ScSb3Se4Te2, two-dimensional crystal / LDA (remark: doubtful) / ionization energy: 5.91 eV
Sc2TeSe(11-20) surface in No. 166, film 13.8 angstroms in thickness / r2SCAN / surface energy: 0.81 J/m²